Compound	Symmetry	System	Method	Result
Ba₂Si	Pnma	(001) surface, outermost layer Ba, subsurface Si	r2SCAN	outward shift δz of outer Ba atoms with respect to mid-slab -0.03 Å
RhTaP	Pnma	(210) surface, outermost layer P, subsurface Ta	r2SCAN	outward shift δz of outer P atoms with respect to mid-slab -0.02 Å
BeZnS₂	Pna2₁	(010) surface, outermost layer S, subsurface ZnBe	r2SCAN	outward shift δz of outer S atoms with respect to mid-slab 0.09 Å
CoMoP	Pnma	(100) surface, outermost layer Mo, subsurface Co	r2SCAN	outward shift δz of outer Mo atoms with respect to mid-slab -0.28 Å
WTa₁₀	C2/m	(403̄) surface, outermost layer WTa10, subsurface WTa10	r2SCAN	outward shift δz of outer Ta atoms with respect to mid-slab -0.09 Å; outward shift δz of outer W atoms with respect to mid-slab -0.20 Å
layered RhLiO₂	-	(0001) surface, outermost layer half a plane of Li, subsurface O	r2SCAN	outward shift δz of outer Li atoms with respect to mid-slab -0.45 Å
SnAu₂Ho₂	P4₂/mnm	(100) surface, outermost layer half a plane of Sn, subsurface 2 Au	r2SCAN	outward shift δz of outer Sn atoms with respect to mid-slab -0.23 Å
diopside-type MgCaGe₂O₆	-	(010) surface, outermost layer MgO₂, subsurface CaO₂	r2SCAN	outward shift δz of outer O atoms with respect to mid-slab -0.02 Å; outward shift δz of outer Mg atoms with respect to mid-slab -0.44 Å